Calculated properties

initially bare GaN(10-10), after replacing 2 N by 3 O at 6.1 places per nm², 0.99 nm² surface cell by r²SCAN+rVV10 => modification-induced vacuum level shift, measured against the potential deep inside the slab 2.00 eV
tetragonal AlInP₂ (P4̄m2), substitutional Cu impurity at the Al site (CuAl), atoms exchanged with reservoirs of the pure elements by r²SCAN with HSE06 band edges (remark: not checked against measurements) => formation energy with the Fermi level at midgap 2.42 eV, lowest-formation-energy charge state at midgap -1 e
loss of one H atom from adsorbed CH₂NH₂ to the surface, forming CHNH₂* and H*, on Si-terminated Mo₅Si₃(110) by r²SCAN+rVV10//rev-vdW-DF2 (remark: the same calculation in rev-vdW-DF2 missed its lab check) => activation energy from the adsorbed reactant 0.89 eV
amorphous In-Ga-Zn oxide (In:Ga:Zn = 2:3:1), O atom (neighbours Zn at 1.96 Å (which has 4 O), In at 2.11 Å (5 O), In at 2.23 Å (6 O), In at 2.46 Å (5 O); 2.14 Å from the defect) at an O vacancy (charge +2; the missing O was bonded to 2 In and 1 Ga; nearest metals In at 1.7 Å, Ga at 2.1 Å, In at 2.5 Å, Ga at 2.8 Å and Zn at 3.0 Å), 1 eV broadening, energy scale calibrated to ZnO's measured peak by r²SCAN with a full core hole (remark: such values missed their lab check; a learned potential made the glass; includes a lasting rearrangement of the glass) => O K-edge onset energy (σ = 0.25 Mb) 531.48 eV, normalized first moment of the O K-edge XAS spectrum over 528–548 eV 538.13 eV, location of the 1st of 2 maxima in the O K-edge absorption cross-section 532.6 eV, energy of the 2nd of 2 peaks in the O K-edge XANES 538.4 eV
CH₂CHCHN(CH₂)CH₂ adsorbate on Si-terminated NiSi₂(111) bearing 7.8 O atoms nm⁻², surface cell area 1.15 nm² by rev-vdW-DF2 (remark: the surface itself rearranges; the layer rearranges into a lower form than its reference; an adsorbed state may be short-lived; the search may have missed a lower arrangement of the layer; may include a further rebuilding of the surface) => net Bader charge of the adsorbate -1.65 e, ΔWF on adsorption -1.09 eV, maximum harmonic vibrational wavenumber of the adsorbate 3050 1/cm
Pca2₁ HfO₂ with 12.5% Ce on the cation sites, -2% biaxially strained (111) film, disorder represented by a single Hf₂₈Ce₄O₆₄ SQS, concerted polarization flip along the tetragonal pathway by PBEsol (remark: not checked against measurements; the tetragonal structure is distorted) => energy barrier for polarization reversal 47.0 meV per formula unit, ΔE(reversed − initial), same dopant site occupancy 11.1 meV per formula unit, half of the polarisation reversal 2P_s along the c-axis 51.8 μC/cm2
ZrO₂:(Ba,Nb) in the polar Pca2₁ phase, on 3.12% and 6.25% of cation sites respectively, 0 GPa, one Zr₂₉Nb₂BaO₆₄ quasirandom supercell, spatially uniform +P to −P switching, tetragonal pathway by HSE06 on r²SCAN+rVV10 geometries => computed energy band gap (at the transition state) 4.68 eV
gaseous Mo(NtBu)(NMe2)2, name: (tert-butylimido)bis(dimethylamido)molybdenum by binary-encounter-Bethe (BEB) theory on G0W0 levels//ωB97X-D3(BJ) (remark: not checked against measurements; a ground state's spin is unsure) => total electron-impact ionization cross section at 8 eV 0.980 Å², total electron-impact ionization cross section at 10 eV 2.40 Å², total electron-impact ionization cross section at 12 eV 4.20 Å², total electron-impact ionization cross section at 15 eV 8.17 Å², total electron-impact ionization cross section at 20 eV 16.6 Å², total electron-impact ionization cross section at 30 eV 28.3 Å²
Pt(111)/Pca2_1-Hf₀.₅Zr₀.₅O₂(111)/Pt(111) junction in short circuit, 6 cation planes thick, ordered alloy, fcc Pt strained to fit the film, abrupt single-domain model, polarization counted from cubic fluorite, with 1/2 O added and 1/2 H added for each outermost cation at its top interface, polarized away from the top interface by LDA on r²SCAN+rVV10 geometries (remark: not checked against measurements; an electrode reconstructed) => normal component of the electric field within the film (negative if directed against the polarisation) -3.4 MV/cm
m-zirconium(IV) oxide, substitutional Y impurity at the Zr site complexed with interstitial H (Y_Zr–Hᵢ), charge 0, atom: O with 1 H at 0.98 Å, 2 Zr at 2.17 to 2.27 Å, 1 Y at 2.27 Å and 1 O at 2.58 Å, 1.0 Å from the defect by HSE06 ΔSCF on r²SCAN geometries (remark: such values missed their lab check) => O 1s core-level shift relative to the same site in the perfect crystal 2.12 eV, O 1s BE shift referenced to the mean over O sites in the pristine host 1.87 eV
β-trisilicon tetranitride, Si antisite on the N site complexed with a Si antisite on the N site (SiN–SiN), charge -1, spin 1/2, on the N site with 3 Si at a mean 1.73 Å and the N site with 3 Si at a mean 1.73 Å, about C1 symmetry, nucleus: N with 3 Si at 1.69 to 1.77 Å, 1.77 Å from the atom with the most spin by HSE06 (remark: this charge is never the stable one) => ¹⁴N Fermi contact hyperfine constant 38.7 MHz, nitrogen-14 anisotropic hyperfine parameter (A∥ − a)/2 5.43 MHz, ¹⁴N quadrupole coupling constant e²qQ/h -1.31 MHz, η 0.66, site spin magnetisation (Voronoi-cell integration) 0.124 electrons, integrated s spin density inside the atomic PAW sphere 0.013 electrons
aqueous oxidation of the Si-Si bond of SiF3-SiH2BH3⁻ (a cluster model of boron-doped silicon) by HO2⁻, stepwise oxidation mechanism, 3 additional explicit waters, etchant concentration 1 mol/L by ωB97M-V/SMD//B3LYP-D4 (remark: this method missed its lab check; continuum solvation is poor at so high a charge) => free energy of activation ΔG_act (25 °C, max. rise from reactants or any prior minimum) 40.7 kJ/mol, lg(k/s⁻¹) per bond from Eyring theory at 25 °C and c(etchant) = 1 mol/L 5.7
aqueous oxidation of the Si-H bond of Si(OH)3-H by peracetic acid with HF, 3 extra explicit water molecules, etchant 1 M with components pre-complexed, non-lowest alternative, multi-step oxidation by r²SCAN-D4/SMD//B3LYP-D4 (remark: this method missed its lab check) => free energy of activation ΔG_act (25 °C, max. rise from reactants or any prior minimum) 53.4 kJ/mol
amorphous In-Ga-Zn-O (In:Ga:Zn = 5:1:6), O atom (bonded to 1 In and 3 Zn at 2.00 to 2.11 Å), quenched structure 5, no defects by r²SCAN (remark: such values missed their lab check; a learned potential made the glass) => ¹⁷O quadrupolar coupling constant C_Q 1.09 MHz, quadrupole asymmetry parameter η 0.87
gaseous Sn(CH3N(CH3)NH)Cl3 by ωB97X-D3(BJ) => magnitude of the dipole moment 3.76 D
theta-aluminum(III) oxide, substitutional N impurity at the O site complexed with a substitutional N impurity at the O site (NO–NO), charge +1, spin 1/2, on the O site with 3 Al at a mean 1.79 Å and the O site with 3 Al at a mean 1.79 Å, about C2h symmetry, nucleus: Al with 3 O at 1.73 to 1.76 Å and 1 N at 1.99 Å, 1.99 Å from the atom with the most spin, mean of 4 alike by r²SCAN on HSE06 geometries (remark: this charge is never the stable one) => ²⁷Al quadrupolar coupling constant 12.5 MHz, site spin magnetisation (Voronoi-cell integration) 0.030 electrons
Mg3CdTe4 (P-43m), Na on Mg's site, an ordered alloy by DD-RSH-CAM (remark: spin-orbit coupling matters here, and is left out; a lower state may be missing; this method missed its lab check) => (+/-) defect level above the top of the valence band 0.65 eV, (+/-) defect level below the bottom of the conduction band 2.70 eV
nitrogen vacancy near the interface of (0001)-oriented GaN with Al₂SiO₅, GaN (0001) Ga-face against Al₂SiO₅, interface 1, 1.5 Å into GaN, site bonded to 4 Ga by TASK (remark: one site in one model; a metastable level in HSE06; the same calculation in HSE06 missed its lab check) => E_t − E_v (0/-1), GaN 2.28 eV
SiH₂Cl₂* dissociating to SiH₂Cl* + Cl* on Co/Si-terminated CoSi(100) at 2.6 acac/nm², 1.56 nm² cell, acac: acetylacetonate by RPBE//rev-vdW-DF2 (remark: it may split as it lands; the barrier may be too low, as DFT didn't follow the whole path; the reactant is unbound in this method, so this means little) => activation energy from the adsorbed reactant 1.53 eV
gaseous FeF2(CO), name: carbonyldifluoroiron by G0W0@ωB97X-D3(BJ)//ωB97X-D3(BJ) (remark: not checked against measurements) => vertical ionization energy from occupied level 13 (counted from the HOMO, degenerate levels as one) 16.8 eV, vertical ionization energy from occupied level 14 (counted from the HOMO, degenerate levels as one) 17.2 eV, vertical ionization energy from occupied level 15 (counted from the HOMO, degenerate levels as one) 18.4 eV, vertical ionization energy from occupied level 16 (counted from the HOMO, degenerate levels as one) 21.2 eV, vertical ionization energy from occupied level 17 (counted from the HOMO, degenerate levels as one) 34.8 eV, vertical ionization energy from occupied level 18 (counted from the HOMO, degenerate levels as one) 37.5 eV
the aqueous cleavage of the Si-Si bond of SiH2-Si on an edge of a ten-atom cage cut from silicon and capped with H, as on a (100) face (a cluster model of silicon) by acid hydrolysis with H3O⁺, 3 further explicit waters, etchant at 1 mol/L, direct path with no adduct by ωB97M-V/SMD//B3LYP-D4 (remark: this method missed its lab check; the change with temperature is unreliable; probably too high, as the hydronium must stay beside the bond) => free energy of activation ΔG_act (80 °C, max. rise from reactants or any prior minimum) 181.0 kJ/mol, lg(k/s⁻¹) per bond from Eyring theory at 80 °C and c(etchant) = 1 mol/L -13.9, free energy of activation ΔG_act (160 °C, max. rise from reactants or any prior minimum) 196.6 kJ/mol, lg(k/s⁻¹) per bond from Eyring theory at 160 °C and c(etchant) = 1 mol/L -10.8
amorphous In-Zn-O with In:Zn = 1:3, Zn atom (bonded to 4 O at 1.89 to 2.10 Å), quenched structure 6, no defects by r²SCAN (remark: such values missed their lab check; a learned potential made the glass) => ⁶⁷Zn quadrupole coupling constant (C_Q) -27.6 MHz, quadrupole asymmetry parameter η 0.86
monoclinic HfO2 (P21/c), C on O's site next to Sr on Hf's site, charge -1, spin 1/2, on the O site with 3 Hf at a mean 2.08 Å, about C1 symmetry, nucleus: O with 3 Hf at 2.04 to 2.15 Å, 2.71 Å from the atom with the most spin by DD-PBE0 on HSE06 geometries => ¹⁷O hyperfine coupling (A_xx + A_yy + A_zz)/3 -10.2 MHz, anisotropic ¹⁷O hyperfine coupling constant b (A∥ = a + 2b) -4.37 MHz, site spin magnetisation (Voronoi-cell integration) 0.034 electrons
reaction AlH2(MeCp)* → AlH(MeCp)* + H* on Al-terminated D023-ZrAl3(110) by RPBE//rev-vdW-DF2 (remark: this method puts whole depositions too far uphill) => reaction energy E_rxn, non-interacting separate adsorbates 0.18 eV
SiClF₃* → SiF₃* + Cl* on F-precovered, Si-terminated tetragonal WSi₂(112) (9.6 F/nm²), surface cell area 1.24 nm² by harmonic transition-state theory on r²SCAN+rVV10//rev-vdW-DF2 (remark: the same calculation in rev-vdW-DF2 missed its lab check on clean surfaces' barriers; the surface itself rearranges; the layer rearranges into a higher form than its reference, and a lower one may exist; an adsorbed state may be short-lived; the barrier may be too high, as the path starts above the reactants' lowest state; may include a further rebuilding of the surface) => log10 k_b (s⁻¹ per site, unit coverages) at 300 °C -3.9
amorphous Ga-Zn-O with Ga:Zn = 1:1, O atom (bonded to 2 Ga and 1 Zn at 1.82 to 1.99 Å), quenched structure 8, no defects by r²SCAN (remark: such values missed their lab check; a learned potential made the glass; the sign means little, as η is near 1) => ¹⁷O quadrupolar coupling constant C_Q 3.66 MHz, quadrupole asymmetry parameter η 0.98
RhCp(C2H4)2/Si₂H₆ thermal ALD process for RhSi on Si-terminated RhSi(011) (MnP type, b < a < c setting), doses: 10 Pa for 2 s then 100 Pa for 10 s, with 5 s purges by a mean-field microkinetic model on RPBE//rev-vdW-DF2 (worse than guessing on published processes) (remark: this model missed its lab check; the model has no sink for the precursor's carbon, so any that stays limits growth; no growth of RhSi; that may be false, as this functional puts deposition too far uphill) => net GPC (Rh, 400 °C) 0.00 atoms/nm², net GPC (Si, 400 °C) 0.00 atoms/nm²
quartz (silicon(IV) oxide) (P3₂21), substitutional C impurity at the O site complexed with an O vacancy (CO–VO), spin state with total moment 1 μB for defect charge +3 and 0 μB for defect charge +2, metastable form of the defect at charge +2 by DD-r²SCAN (remark: one charge is never the lowest (negative U); a lower electronic state was found; the pair isn't bound at some charges; an unsure charge correction; such values missed their lab check) => vertical emission energy for recombination of a conduction band electron with the defect in charge state +3 4.34 eV, E_opt (vertical), electron photoionization to the conduction band from charge +2 9.12 eV, E_em^vert (h⁺ capture, initial q = +2) 1.46 eV, Franck-Condon photoionization energy for hole release from charge +3 6.24 eV
the reactant complex of the gas-phase ligand exchange YCl3 + SiH3N(CH3)2 → Y(N(CH3)2)Cl2 + SiH3Cl, singlet by ωB97X-D3(BJ) => S_rel (298 K, 1 bar, separated reactants as zero) -167.2 J/(mol K), Hirshfeld group charge Q of the atoms originating from the first reactant -0.32 e
Si₀.₅Ge₀.₅(100) with dimer Si sites terminated by OH and dimer Ge sites by H, in a side-to-side alternating pattern along the row, reaction O-H* + TiCl4 → O-TiCl3* + HCl (first ligand exchange), 1.22 nm² surface cell by transition-state theory on rev-vdW-DF2//r²SCAN+rVV10 (remark: r2SCAN+rVV10 missed its lab check on barriers; one random arrangement of the alloy) => decadic logarithm of the rate per available site in 1/s, from the gas phase over the barrier, at 1 Torr and 200 °C 4.3, decadic logarithm of the rate per available site in 1/s, from the gas phase over the barrier, at 1 Torr and 300 °C 3.7, decadic logarithm of the rate per available site in 1/s, from the gas phase over the barrier, at 1 Torr and 400 °C 3.4, log10 of the rate constant in s⁻¹ from the adsorbed state at 100 °C 8.2, log10 of the rate constant in s⁻¹ from the adsorbed state at 200 °C 9.2, log10 of the rate constant in s⁻¹ from the adsorbed state at 300 °C 9.9
the aqueous cleavage of the Zr-O bond of Zr(OH)F2-OZr(OH)3 (a cluster model of ZrO2) by H2O2 (keeping its O-O bond), 3 further explicit waters, etchant at 1 mol/L, an alternative to the lowest path found, a path on which the metal first binds the new group by ωB97M-V/C-PCM//B3LYP-D4 (remark: this method missed its lab check; the metal has fewer neighbors than in many solids, so may react far more easily than its film; the metal may hold too few waters; ωB97M-V's barriers on metals are below measured ones; forms with a further bridge, which can be much lower, were left out) => free energy of activation ΔG_act (25 °C, max. rise from reactants or any prior minimum) 94.6 kJ/mol
amorphous In-Ga-Zn-O (In:Ga:Zn = 4:1:1), In atom (bonded to 4 O; 3.61 Å from the defect) at an O vacancy with one H 2.5 Å away (charge -1; as H on metal; the missing O was bonded to 4 In; the metals nearest to the vacant site are In at 1.9 Å, In at 2.0 Å, In at 2.0 Å, In at 2.4 Å and In at 3.7 Å) by LAK on r²SCAN geometries (remark: such values missed their lab check, which had only other elements; a learned potential made the glass; the structure isn't a minimum in HSE06; it may ionize in a larger cell; metals trap two of the electrons, and in HSE06 such forms are almost never as stable as charge +1; includes a lasting rearrangement of the glass) => ¹¹⁵In nuclear quadrupole coupling constant (C_Q) -256 MHz